DFT results

Compound; Symmetry; Functional; Result
CaV2O4; Fddd; r2SCAN+DMFT on the frontier bands at 600 K; instantaneous m_loc along one axis (DMFT, frontier bands) 1.99 Bohr magnetons
monoclinic NaAgS5; P2/c, No. 13; r2SCAN meta-GGA; formation energy per atom -0.29 eV/atom
trigonal Na2IrF6; P-31m, No. 162; r2SCAN meta-GGA; "ρ 4.92 g/cm3; decomposition energy ΔEd (compound minus competing phases) 19 meV per atom; cohesive energy Ec 3.95 eV/atom"
trigonal In2Te; P-3m1, No. 164; the RPA on the volume (on r2SCAN's orbitals); V_RPA 30.17 A^3/atom